DFT results

zinc blende GaSb, In at the Ga position, BTE-RTA at 300 K, neutral defect density of 1e20 cm^-3 | PBEsol (partly with r2SCAN force constants) + T-matrix and Boltzmann transport (remark: the same calculation in r2SCAN missed its lab check; the host's gap nearly or wholly closes in this functional) | 50% accumulation frequency of the lattice thermal conductivity 1.0 THz | phonon mean free path (MFP) at which cumulative κ reaches 50% of the total 400 nm
WI3 on the (110) surface of tungsten | rev-vdW-DF2 (remark: this method missed its lab check; a bond is so stretched that an adsorbate may be little more than its pieces; some starts fell apart, so it may be short-lived) | adsorption energy, with more negative values meaning stronger binding -7.43 eV | ΔEf (vs. W(s), HI(g), H2(g)) -5.53 eV
amorphous InGaZnO4, O atom (neighbours Ga at 1.85 Å (which has 4 O), Zn at 2.05 Å (5 O), Zn at 2.12 Å (5 O), In at 2.19 Å (5 O); 3.77 Å from the defect) at interstitial H (charge -1; as H on metal; nearest metals Zn at 1.6 Å, In at 1.9 Å, Zn at 2.6 Å, Ga at 3.0 Å and In at 3.3 Å) | HSE06 on r2SCAN geometries (remark: such values missed their lab check; a learned potential made the glass; usually not the lowest form at this charge) | ¹⁷O quadrupole coupling constant (C_Q) -1.60 MHz | quadrupolar asymmetry parameter ηQ 0.83
RuAl in No. 221, vanadium at the Al position | RPBE (remark: not checked against measurements) | E_f − E_f,min for V sites, Ru-rich limit bounded by zero native defect formation energy 0.00 eV | E_f − E_f,min for V sites, Al-rich limit bounded by zero native defect formation energy 0.00 eV | relative formation energy of V (most stable site = 0) at chemical potentials midway between the two limits 0.00 eV